HSE run on Sr2GeSe4 (Ama2), temperature: 300 finished: lattice thermal conductivity along the c axis at 300 K (BTE, HSE06) = 0.45 W/(m·K)
HSE run on Ge3P4 (No. 215), temperature: 300 finished: lattice thermal conductivity along the c axis at 300 K (BTE, HSE06) = 24.74 W/(m·K)
HSE06+D3 run on orthorhombic SiSe2, temperature: 300 finished: lattice thermal conductivity along the c axis at 300 K (BTE, HSE06) = 16.54 W/(m·K)
HSE run on pyrochlore Y2Ge2O7, temperature: 300 finished: lattice thermal conductivity along the c axis at 300 K (BTE, HSE06) = 6.33 W/(m·K)